Calculated properties

compound, symmetry, method, result
orthorhombic Y3Rh3Si2, Pnma, r²SCAN, nearest-neighbour Rh–Si distance 2.37 Å; nearest-neighbour Y–Rh distance 2.84 Å
Mg7Zr2, P-31m, r²SCAN, nearest-neighbour Mg–Mg distance 3.17 Å; nearest-neighbour Mg–Zr distance 3.17 Å
tetragonal Ce2PuO4Te, P4/mmm, r2SCAN+U, nearest-neighbour Ce–O distance 2.31 Å; nearest-neighbour Pu–O distance 2.40 Å; nearest-neighbour Ce–Te distance 3.51 Å
tetragonal Mg2Au5Ga, I4/mmm, r²SCAN, nearest-neighbour Au–Au distance 2.85 Å; nearest-neighbour Au–Ga distance 2.85 Å; nearest-neighbour Mg–Au distance 2.85 Å
rhombohedral Rb2SrNb6Cl18, R-3, r2SCAN+rVV10, nearest-neighbour Nb–Cl distance 2.46 Å; nearest-neighbour Sr–Cl distance 2.88 Å; nearest-neighbour Rb–Cl distance 3.33 Å
trigonal ZrVAt6, P-31m, r2SCAN+rVV10, nearest-neighbour V–At distance 2.92 Å; nearest-neighbour Zr–At distance 2.96 Å
cubic Cs2NaCmF6, Fm-3m, r²SCAN, nearest-neighbour distance d(Cm–F) 2.27 Å; nearest-neighbour Na–F distance 2.31 Å; nearest-neighbour Cs–F distance 3.24 Å
cubic Li6NiH8, Fm-3m, r²SCAN, nearest-neighbour Ni–H distance 1.69 Å; nearest-neighbour Li–H distance 1.97 Å